First-principles data

crystal & space group & case & method & remark & result \\
\hline
tin sulfide (SnS$_{2}$) & Fd-3m, #227 & oxygen at the sulfur position & r2SCAN with HSE06 band edges & - & (2+/+) CTL above the VBM 0.18 eV; (2+/+) CTL below the CBM 1.90 eV; (+/0) CTL above the VBM 0.23 eV; (+/0) CTL below the CBM 1.84 eV \\
alarsite (AlAsO$_{4}$) & - & chlorine at the oxygen position, 6c lattice site at (0.12, 0.71, 0.79) in reduced coordinates & HSE06 & - & (+/−) CTL above the VBM 4.26 eV; (+/−) CTL below the CBM 2.02 eV \\
β-ZnP$_{2}$ & - & selenium at the phosphorus position, Wyckoff position 4e at (0.38, 0.57, 0.72) & r2SCAN with HSE06 band edges & - & FWHM at 300 K of the luminescence from electron capture by a centre of charge +1 0.27 eV \\
CaSnB$_{2}$O$_{6}$ & R-3, #148 & neutral missing oxygen atom, O-rich conditions & r2SCAN & - & formation energy before geometry optimization 6.31 eV; change in net magnetic moment 0.0 μB \\
AgBSe$_{2}$ (101) & I-42d, #122 & Se-terminated, with B beneath, from the bulk band edges & HSE06 & - & electron affinity χ 3.3 eV \\
GaZn$_{2}$PN$_{4}$ & I-4, #82 & - & r2SCAN & - & minimum phosphorus–nitrogen bond distance d$_{min}$ 1.66 Å; minimum gallium–nitrogen bond distance d$_{min}$ 1.93 Å; minimum zinc–nitrogen bond distance d$_{min}$ 2.02 Å \\
chalcopyrite SnCdSb$_{2}$ (001) & - & CdSn-terminated, with 2 Sb beneath & r2SCAN+rVV10 & - & electron work function 4.4 eV \\
2H-WSe2 & P63/mmc & Cl on Se's site next to a vacancy of W & HSE06 & - & binding energy of the complex (positive means attraction) for Cl$_{Se}^{+}$ + v$_{W}^{-}$ → (Cl$_{Se}$–v$_{W}$)$^{0}$ 1.71 eV; binding energy of the complex (positive means attraction) for Cl$_{Se}^{+}$ + v$_{W}^{2-}$ → (Cl$_{Se}$–v$_{W}$)$^{-}$ 2.12 eV; binding energy of the complex (positive means attraction) for Cl$_{Se}^{0}$ + v$_{W}^{2-}$ → (Cl$_{Se}$–v$_{W}$)$^{2-}$ 2.35 eV \\
RhAsS (100) & Pca2$_{1}$, #29 & AsS-terminated, with 2 Rh beneath, from the bulk band edges & r2SCAN & - & electron affinity χ 4.4 eV \\
indium selenide (InSe) & Pnnm, #58 & (110) surface, Se-terminated, with Se and In beneath, from the bulk band edges & HSE06 & - & VBM depth below vacuum 5.7 eV \\
beta-Si$_{3}$N$_{4}$ & - & carbon–phosphorus complex (C$_{N}$–P$_{Si}$) & HSE06 & some electrons of C_N–P_Si(-4) may be the host's own; C_N–P_Si(-4) may not be converged; shallow levels aren't counted & lowest stable q -4 e \\
intermetallic Ba$_{2}$Sr$_{13}$ & P-1, #2 & neutral missing strontium atom, 1a site (0, 0, 0), Sr-rich conditions & r2SCAN & - & formation energy before geometry optimization 1.06 eV \\
barium strontium bismuth oxide (Ba$_{3}$SrBiO$_{6}$) & R-3, #148 & (10-11) surface, terminated by half a layer of Bi, with O and BaO beneath, from the bulk band edges & HSE06 & - & VBM depth below vacuum 3.3 eV \\
rubidium praseodymium telluride (RbPrTe$_{4}$) & P4/nbm, #125 & (101) surface, Te-terminated, with Te beneath, from the bulk band edges & HSE06 & 4f levels left out & electron affinity χ 3.6 eV \\
CaCu4Al8 & I4/mmm & neutral Cu vacancy, Cu-rich & r2SCAN & - & formation energy before geometry optimization 1.19 eV; change in net magnetic moment 0.0 μB \\
ordered NiGe$_{0.25}$Si$_{0.75}$ & P2$_{1}$/m, #11 & sulfur dissolved at low concentration & r2SCAN & it replaces Ge & enthalpy of dissolution per solute atom at saturation 1.48 eV; volume difference relative to the pure host -0.7 Å³ per solute atom \\
InS & R3m & interstitial H & r2SCAN+rVV10 with HSE06 band edges & - & (+/−) CTL above the VBM 1.14 eV; (+/−) CTL below the CBM 0.52 eV \\
lead zirconium titanium oxide (Pb$_{4}$Zr$_{3}$TiO$_{12}$) & Pm, #6 & missing oxygen atom, 1b (0.11 0.5 0.43), allowed μ$_{i}$ giving the lowest defect E$_{form}$ & r2SCAN with HSE06 band edges & further charges may be stable; The perfect crystal gains by a distortion that a defect or a carrier set off in another calculation, so it is probably unstable at 0 K, and these numbers are for the undistorted form & defect formation energy ΔH$_{D}$,q (q = +2, E$_{F}$ = E$_{V}$) -3.52 eV; defect formation energy ΔH$_{D}$,q (q = 0, E$_{F}$ = E$_{V}$) 2.51 eV \\
Li2IrSi3 & P63/mmc & (10-11) surface, ending in 2 Si over Ir and, on the other side, ending in Li over LiSi & r2SCAN & - & mean E$_{surf}$ 1.40 J m⁻²; mean direction-averaged surface stress (tensile positive) 1.0 N/m \\
Zr$_{2}$P$_{2}$O$_{12}$Se (001) & Cc, #9 & ZrO-terminated, with O beneath, from the bulk band edges & HSE06 & - & VBM depth below vacuum 9.1 eV \\
copper magnesium oxide (Cu$_{2}$MgO$_{4}$) & I4$_{1}$/a, #88 & missing copper atom & HSE06 & - & (2+/+) CTL above the VBM 1.07 eV; (2+/+) CTL below the CBM 1.05 eV; (+/0) CTL above the VBM 1.32 eV; (+/0) CTL below the CBM 0.80 eV \\
copper gallium aluminum telluride (Cu$_{2}$GaAlTe$_{4}$) & I-42m, #121 & (101) surface, Ga-terminated, with Te beneath, from the bulk band edges & HSE06 & - & electron affinity χ 4.1 eV \\
3R beta-CuSCN (10-10) & - & CuSCN-terminated, with CuSCN beneath & r2SCAN & - & mean E$_{surf}$ 0.26 J m⁻²; E − E$_{VBM}$ of occupied surface states 0.22 eV; energy of the lowest unoccupied surface state below the CBM 0.27 eV; mean direction-averaged surface stress (tensile positive) -0.5 N/m \\
θ-Al$_{2}$O$_{3}$ & - & H$_{i}$ migration, q = -1 & r2SCAN & - & migration barrier along [0 1 0] 1.33 eV; E$_{m}$ in the (0 0 1) plane (upper bound) 1.72 eV; three-dimensional diffusion barrier (upper limit) 2.19 eV \\